RbCoBr3 in P4/mmm; r2SCAN+rVV10; cohesive energy per atom 3.15 eV atom⁻¹
KOsN6 in R-3, no. 148; r2SCAN+rVV10; cohesive energy per atom 4.58 eV atom⁻¹
TlBaBiSnTe5 in Cmc21, no. 36; r2SCAN+rVV10; cohesive energy per atom 3.25 eV atom⁻¹; N(E_F) 0.018 per eV per atom
Li3MnFe4O8 in P1, no. 1; r2SCAN meta-GGA; cohesive energy per atom 4.89 eV atom⁻¹; N(E_F) 0.15 per eV per atom
Ir2TaAl in Fm-3m; r2SCAN meta-GGA; cohesive energy per atom 7.09 eV atom⁻¹
Mn2CoRh in Fm-3m, no. 225; r2SCAN meta-GGA; cohesive energy per atom 4.38 eV atom⁻¹
Rb2RuSF4 in P4/mmm, no. 123; r2SCAN+rVV10; cohesive energy per atom 3.94 eV atom⁻¹
UFeCoSi2 in P4/nmm; r2SCAN meta-GGA; cohesive energy per atom 5.35 eV atom⁻¹
K3RuO5 in I4/mcm; r2SCAN meta-GGA; cohesive energy per atom 3.85 eV atom⁻¹
CrWCl6 in Cm, no. 8; r2SCAN meta-GGA; cohesive energy per atom 3.64 eV atom⁻¹
tungsten tetrachloride in P2/c, no. 13; r2SCAN+rVV10; cohesive energy per atom 3.77 eV atom⁻¹; vs lab value: WCl4 (C2/m): cohesive energy = 3.76 eV per atom (heats of formation)
KCu3Cd(CN)6 in P312, no. 149; r2SCAN meta-GGA; cohesive energy per atom 5.02 eV atom⁻¹
NiSnS3 in R3c, no. 161; r2SCAN meta-GGA; cohesive energy per atom 3.72 eV atom⁻¹
LiOsO3 in R-3; r2SCAN meta-GGA; cohesive energy per atom 5.06 eV atom⁻¹
ThCr2Si2-type LaCo2Si2; r2SCAN meta-GGA; cohesive energy per atom 5.19 eV atom⁻¹
Ca2LaCu6 in P6/mmm; r2SCAN meta-GGA; cohesive energy per atom 3.61 eV atom⁻¹; N(E_F) 0.592 per eV per atom